r2SCAN meta-GGA predicts that Nb₅Ta₂ [R3̄m] has a colour CIELAB (L*) of 76, a colour CIELAB (a*) of 2, a colour CIELAB (b*) of -3 and a colour CIELAB (C*) of 4. r2SCAN+rVV10 gives Bi2Po2Se [R-3m] a distance to the next valence band of 0.58 eV. r2SCAN meta-GGA gives CaMg2F6 [C2/m] an energy above hull of 41 meV/atom, a cohesive energy of 5.13 eV/atom and a density of 2.87 g/cm³. r2SCAN meta-GGA predicts that BiAuAg [P4/nmm] has a formation energy of 0.01 eV per atom.